monoclinic Hf2TiSnS8 in C2/m, two-dimensional (2D) nanosheet, number of layers: 1
functional: optB88-vdW
calculated smallest direct gap: 0.726 eV

GaAl4AsSb4 in R3m
functional: r2SCAN+D3(BJ)
remark: doubtful: the gap is so narrow that the bands may be crossed or inverted
calculated band gap: 0.05 eV

CuGaGe3 in P3121
functional: PET-OMat-S (machine-learned potential)
bulk modulus: 59 GPa

(001) orthorhombic Co2Pd6Ni surface in Fmmm, 11.4 Å thick film
functional: HSE06
calculated band gap: 0.00 eV